Within HISS, substitutional N on the O site in amorphous Ga-Zn-O (Ga:Zn = 5:1) (O site, first coordination shell in the undefected structure: 2 Ga (1.81, 1.92 Å) + 1 Zn (2.02 Å)) (remark: a learned potential made the glass; not checked against measurements, and a related check on crystals missed; a single hole may be bound too weakly; one site in one model) is found to have a donor ionization energy (1+/0) of 2.13 eV, a (0/1-) defect level below the bottom of the conduction band of 1.98 eV, a (1+/0) defect level above the top of the valence band of 2.30 eV and an acceptor ionization energy (0/1-) of 2.45 eV.